Computed values

Within DFT-r2SCAN, CaLu<sub>3</sub>CO<sub>3</sub> (R3m, No. 160) is found to have a formation energy per atom of -2.53 eV/atom.
Within DFT-r2SCAN, Ta<sub>3</sub>MoC<sub>4</sub> (Pm-3m, No. 221) is found to have a formation energy per atom of -0.47 eV/atom.
Within r²SCAN+rVV10, CaSnN2 (Pca21, #29) is found to have a formation energy per atom of -0.61 eV/atom.
CaCu2Ga (Pnma) was studied in DFT-r2SCAN, where its formation energy per atom equals -0.28 eV/atom.
Within r²SCAN+U, BiCu<sub>7</sub>O<sub>12</sub> (Im-3, No. 204) is found to have a formation energy per atom of -0.63 eV/atom.
Tl2SnI6 (Fm-3m) was studied in DFT-r2SCAN, where its formation energy per atom equals -0.53 eV/atom.
Li<sub>4</sub>RhAu<sub>6</sub>Ge<sub>6</sub> (Im-3m, No. 229) was studied in DFT-r2SCAN, where its formation energy per atom equals -0.30 eV/atom.
Within DFT-r2SCAN, Li6RhH8 (Fm-3m) is found to have a formation energy per atom of -0.46 eV/atom.
TlCu<sub>2</sub>NbS<sub>4</sub> (Ama2, No. 40) was studied in DFT-HSE06, where its formation energy per atom equals -0.75 eV/atom.
Within r²SCAN+U, AgPb<sub>2</sub>IO<sub>6</sub> (Pa-3, No. 205) is found to have a formation energy per atom of -0.82 eV/atom.
BiCd<sub>2</sub>SbI<sub>4</sub> (P2/m, No. 10) was studied in r²SCAN+rVV10, where its formation energy per atom equals -0.51 eV/atom.
Within DFT-r2SCAN, Rb<sub>2</sub>Mo<sub>3</sub>O<sub>9</sub>(SeO<sub>3</sub>) (P31c, No. 159) is found to have a formation energy per atom of -1.99 eV/atom.
Within r²SCAN+rVV10, CsBaGaSnTe<sub>4</sub> (P2<sub>1</sub>/c, No. 14) is found to have a formation energy per atom of -0.97 eV/atom.
Within DFT-r2SCAN, Mg<sub>3</sub>InB<sub>5</sub> (P-3m1, No. 164) is found to have a formation energy per atom of -0.14 eV/atom.
Within r²SCAN+rVV10, InSnBi (P6<sub>3</sub>/mmc, No. 194) is found to have a formation energy per atom of 0.04 eV/atom.
Within r²SCAN+rVV10, Rb<sub>3</sub>Cu<sub>5</sub>Se<sub>5</sub> (C222<sub>1</sub>, No. 20) is found to have a formation energy per atom of -0.58 eV/atom.